compound; system; theory; remark; result
bixbyite indium oxide; Tc substituting for In (Tc_{In}), most stable configuration of each charge state; DD-r²SCAN; not checked against measurements; "relaxation volume of the defect with charge +1, electron chemical potential at the VBM -4.6 Å³; relaxation volume in charge state +1 with the Fermi level at the conduction band minimum 1.1 Å³"
polar Pca2₁ ZrO2 containing Sc on 6.25% of cation sites together with compensating O-site vacancies on 1.56% of O sites; one Zr30Sc2O63 quasi-random supercell as a single-domain (111) film, equibiaxial strain of +2%, Voigt axes set with 1 on the long axis and 3 on the polarization vector counted from the fluorite structure; DFT-r2SCAN; not checked against measurements; "stiffness matrix element C44 70 GPa; stiffness matrix element C55 47 GPa; stiffness matrix element C66 87 GPa"